DFT results

r2SCAN+rVV10//rev-vdW-DF2 predicts that the reaction cyclo[C(CHCH3)CHCHCHCH]* → cyclo[C(CHCH2)CHCHCHCH]* + H* on Ru(0001) (remark: the same calculation in rev-vdW-DF2 missed its lab check) has an activation barrier relative to the adsorbed reactant of 0.54 eV and a transition-state energy referenced to the vapor-phase reactant of -3.67 eV.

optB88-vdW//rev-vdW-DF2 predicts that IrCl(CO)3(ads) → Ir(CO)3(ads) + Cl(ads) on Si-terminated IrSi(011) (axes b < a < c) (remark: the same calculation in rev-vdW-DF2 missed its lab check; it probably has a faster way to split) has an activation barrier relative to the adsorbed reactant of 0.44 eV and a transition-state energy referenced to the vapor-phase reactant of -2.44 eV.

optB88-vdW//rev-vdW-DF2 predicts that dissociation of adsorbed CH3CHCH2N(CH3)CH3 into CH3N(CH3)CH2CHCH2* and H* on Al-terminated θ-CuAl2(001) (remark: the same calculation in rev-vdW-DF2 missed its lab check) has an activation barrier relative to the adsorbed reactant of 1.50 eV.

optB88-vdW//rev-vdW-DF2 predicts that RhI2* → RhI* + I* on Rh(111) (remark: the same calculation in rev-vdW-DF2 missed its lab check; the saddle has no imaginary mode on a rigid slab) has an activation barrier relative to the adsorbed reactant of 0.33 eV.